Simulation summary

Formula, Case, Theory, Remark, Result
dissociation of adsorbed cyclo[C(C(CH2)2)CH(O)CHC(CH)CHCH] into cyclo[C(C(CH2)2)CH(O)CHC(C)CHCH]* and H* on Ru(0001), -, harmonic transition-state theory on rev-vdW-DF2, this method missed its lab check on barriers, "log10 of the forward rate constant in s⁻¹ (200 °C) 10.6; log10 of the forward rate constant in s⁻¹ (300 °C) 11.0; log10 of the forward rate constant in s⁻¹ (400 °C) 11.4; log10 of the backward rate constant in s⁻¹ (300 °C, per site at unit coverages) 8.0"
surface reaction CH2C(C)O* + O* ⟶ CHC(C)O* + OH* on the Mo(111) slab, -, harmonic transition-state theory on rev-vdW-DF2, "this method missed its lab check on barriers; the barrier may be too low, as DFT didn't follow the whole path", "log10 of the forward rate constant in s⁻¹ (200 °C, per site at unit coverages) 0.4; log10 of the forward rate constant in s⁻¹ (300 °C, per site at unit coverages) 2.5; log10 of the forward rate constant in s⁻¹ (400 °C, per site at unit coverages) 4.0; log10 of the backward rate constant in s⁻¹ (300 °C, per site at unit coverages) 6.3"
CO2 dissociation to CO + O on Rh(111) with 9.9 preadsorbed CO per nm², supercell area of 1.01 nm², harmonic transition-state theory on RPBE//rev-vdW-DF2, "the barrier may be too high, as the path starts above the reactants' lowest state; the reactant is unbound in this method, so this means little", log10 of the forward rate constant in s⁻¹ (200 °C) -8.9; log10 of the forward rate constant in s⁻¹ (300 °C) -5.4; log10 of the forward rate constant in s⁻¹ (400 °C) -3.0
CF2O(ads) → CF2(ads) + O(ads) on the Ir(111) surface, -, harmonic transition-state theory on optB88-vdW//rev-vdW-DF2, the same calculation in rev-vdW-DF2 missed its lab check on barriers, "log10 of the forward rate constant in s⁻¹ (200 °C) 5.2; log10 of the forward rate constant in s⁻¹ (300 °C) 6.6; log10 of the forward rate constant in s⁻¹ (400 °C) 7.6; log10 of the backward rate constant in s⁻¹ (300 °C, per site at unit coverages) 6.3; log10 of the reaction probability per collision from the gas (300 °C) -6.9"
TiCl3* → TiCl2* + Cl* on the Al-terminated Al3Ti(110) surface, -, harmonic transition-state theory on RPBE//rev-vdW-DF2, -, "log10 of the forward rate constant in s⁻¹ (200 °C) 9.6; log10 of the forward rate constant in s⁻¹ (300 °C) 10.2; log10 of the forward rate constant in s⁻¹ (400 °C) 10.6; log10 of the backward rate constant in s⁻¹ (300 °C, per site at unit coverages) 11.2"